First-principles data

| compound | space group | system | measured | method | remark | result |
|---|---|---|---|---|---|---|
| CuAgAl$_{2}$C$_{2}$O$_{2}$Cl$_{8}$ | P1 | under uniaxial strain of +1.5% in the [010] direction | - | r2SCAN+D3(BJ) | - | cell parameter a 6.837 Å; unit-cell parameter b 7.080 Å; lattice parameter c 8.535 Å; volumetric mass density 2.462 g/cm^3; ⟨d$_{NN}$⟩ 1.864 Å; distance from oxygen to the closest atom in its first coordination shell 1.124 Å |
| Ag$_{2}$GeSn | P4/mmm | - | - | HISS | - | D(E) averaged from about 0.2 eV below to about 0.2 eV above E$_{F}$ 0.289 states/eV per atom |
| Pt$_{6}$SiGe$_{3}$ | C2/m | - | - | DFT-PBEsol | - | D(E) averaged from about 0.4 eV below to about 0.4 eV above E$_{F}$ 0.356 states/eV per atom; G$_{H}$ 57.92 GPa; VRH Young's modulus 158.4 GPa; highest phonon frequency at q = 0 for the cell used in the calculation 269.9 cm⁻¹; formation energy referenced to the Cmcm phases of Pt$_{3}$Ge$_{2}$ and Pt$_{3}$Si$_{2}$ 7.041 meV/atom; VRH Poisson's ratio 0.368 |
| InAl$_{4}$P$_{3}$As$_{2}$ | I$\bar{4}$m2 | - | - | DFT-HSE06 | - | V/N 22.4 A^3/atom |
| BaSrIrNiO$_{6}$ | F$\bar{4}$3m | - | - | rMGGAC | - | magnetization M 0.50 μB/atom |
| CsSrSb$_{2}$As$_{2}$ | Pm | - | - | WC | - | D(E) averaged from about 0.2 eV below to about 0.2 eV above E$_{F}$ 0.327 states/eV per atom |
| beta-cristobalite SiO$_{2}$ | I$\bar{4}$2d | under uniaxial strain of +3% in the [100] direction | unstrained SiO2 (phase not stated): band gap 9.0 eV (indirect) | DFT (LDA) | - | theoretical electronic band gap 6.58 eV |
| Mn$_{2}$FeOsSi$_{8}$ | I4/mmm | - | - | DFT-PBEsol | doubtful: the cell and its end members may not have kept one structure | formation energy referenced to the P4/mmm phases of MnFeSi$_{4}$ and MnOsSi$_{4}$ 9.730 meV/atom |
| CGe$_{6}$Si | P3m1 | - | - | HISS | - | theoretical electronic band gap 0.00 eV |
| NaAcSbH | P-6m2 | -1% uniaxial strain along [0001] | - | DFT-HSE06 | - | strain averaged over the two transverse directions 0.131 % |
| Al$_{4}$PAs$_{2}$Sb | P$\bar{4}$2m | under uniaxial strain of +2.4% in the [110] direction | - | DFT-PBEsol | - | E(ε) − E(0) 4.012 meV/atom; uniaxial stress (+ tensile, − compressive) 2.260 GPa |
| Ta4AuIn3 | P4/mmm | - | - | DFT-PBEsol | - | bulk modulus 162 GPa |
| CrFe$_{4}$Ni | F$\bar{4}$3m | - | - | HSEsol | - | magnetization M 2.73 μB/atom |
| Cu2SiSe3 | Imm2 | - | - | PET-OMAD-S (machine-learned potential) | - | bulk modulus 73 GPa |
| Ta2PdAuAl2 | C2/m | - | - | HSE03 | - | lowest zone-centre optic mode frequency (negative when imaginary) 56.46 cm⁻¹ |
| K2NiF4-type Sr$_{2}$VO$_{4}$ | - | (001)-plane biaxial strain: +2% | - | DFT-PBEsol | - | lowest zone-centre optic mode frequency (negative when imaginary) 115.6 cm⁻¹ |